[r2SCAN+rVV10] AbA CaC BcB CbC stacked WSe2 multilayer (layer number N = 4), sites lettered from the bottom, anions in capitals: interlayer distance between the facing atomic planes of layers 1 and 2 from the bottom = 3.276 angstrom, interlayer distance between the facing atomic planes of layers 2 and 3 from the bottom = 3.271 angstrom, interlayer distance between the facing atomic planes of layers 3 and 4 from the bottom = 3.261 angstrom
[r2SCAN+rVV10] AbA CaC AbA stacked MoSe2/MoSe2/WSe2 heterostructure with WSe2 on top, sites lettered from the bottom, anions in capitals, strained to a common lattice (remark: not checked against measurements): interlayer distance between the facing atomic planes of layers 1 and 2 from the bottom = 3.250 angstrom, interlayer distance between the facing atomic planes of layers 2 and 3 from the bottom = 3.267 angstrom
[r2SCAN+rVV10] 4-layer WS2 with AbA BcB CaC BcB stacking, sites lettered from the bottom, anions in capitals: interlayer distance between the facing atomic planes of layers 1 and 2 from the bottom = 3.130 angstrom, interlayer distance between the facing atomic planes of layers 2 and 3 from the bottom = 3.122 angstrom, interlayer distance between the facing atomic planes of layers 3 and 4 from the bottom = 3.130 angstrom
[LDA] a 5-layer stack of MoS2 in AbA BcB CbC AcA CaC stacking, sites lettered from the bottom, anions in capitals (remark: not checked against measurements): interlayer distance between the facing atomic planes of layers 1 and 2 from the bottom = 2.894 angstrom, interlayer distance between the facing atomic planes of layers 2 and 3 from the bottom = 2.927 angstrom, interlayer distance between the facing atomic planes of layers 3 and 4 from the bottom = 2.898 angstrom, interlayer distance between the facing atomic planes of layers 4 and 5 from the bottom = 2.926 angstrom
[LDA] a 5-layer stack of BN in Ab Ca Ac Cb Bc stacking, sites lettered from the bottom, anions in capitals (remark: not checked against measurements): interlayer distance between the facing atomic planes of layers 1 and 2 from the bottom = 3.223 angstrom, interlayer distance between the facing atomic planes of layers 2 and 3 from the bottom = 3.248 angstrom, interlayer distance between the facing atomic planes of layers 3 and 4 from the bottom = 3.229 angstrom, interlayer distance between the facing atomic planes of layers 4 and 5 from the bottom = 3.253 angstrom
[r2SCAN+rVV10] 5-layer stack of GaSe in AbbA BccB CaaC AbbA BccB stacking, sites lettered from the bottom, anions in capitals: interlayer distance between the facing atomic planes of layers 1 and 2 from the bottom = 3.303 angstrom, interlayer distance between the facing atomic planes of layers 2 and 3 from the bottom = 3.295 angstrom, interlayer distance between the facing atomic planes of layers 3 and 4 from the bottom = 3.295 angstrom, interlayer distance between the facing atomic planes of layers 4 and 5 from the bottom = 3.303 angstrom
[r2SCAN+rVV10] trilayer with WS2 outer layers and a MoS2 middle layer, arranged AbA CaC AcA starting from the lowest layer, sites lettered from the bottom, anions in capitals, strained to a common lattice (remark: not checked against measurements): interlayer distance between the facing atomic planes of layers 1 and 2 from the bottom = 3.118 angstrom, interlayer distance between the facing atomic planes of layers 2 and 3 from the bottom = 3.129 angstrom
[LDA] 4-layer stack of H-MoTe2 in AbA BcB CaC AcA stacking, sites lettered from the bottom, anions in capitals (remark: not checked against measurements): interlayer distance between the facing atomic planes of layers 1 and 2 from the bottom = 3.332 angstrom, interlayer distance between the facing atomic planes of layers 2 and 3 from the bottom = 3.340 angstrom, interlayer distance between the facing atomic planes of layers 3 and 4 from the bottom = 3.282 angstrom
[LDA] 3-layer stack of InSe in AbbA BccB CbbC stacking, sites lettered from the bottom, anions in capitals (remark: not checked against measurements): interlayer distance between the facing atomic planes of layers 1 and 2 from the bottom = 2.868 angstrom, interlayer distance between the facing atomic planes of layers 2 and 3 from the bottom = 2.948 angstrom
[LDA] 4-layer MoSe2 with AbA BcB CaC AcA stacking, sites lettered from the bottom, anions in capitals (remark: not checked against measurements): interlayer distance between the facing atomic planes of layers 1 and 2 from the bottom = 3.041 angstrom, interlayer distance between the facing atomic planes of layers 2 and 3 from the bottom = 3.046 angstrom, interlayer distance between the facing atomic planes of layers 3 and 4 from the bottom = 3.046 angstrom
[r2SCAN+rVV10] a 3-layer stack of MoSi2N4 in AbBcBbA CaAbAaC AcCbCcA stacking, sites lettered from the bottom, anions in capitals: interlayer distance between the facing atomic planes of layers 1 and 2 from the bottom = 2.994 angstrom, interlayer distance between the facing atomic planes of layers 2 and 3 from the bottom = 2.898 angstrom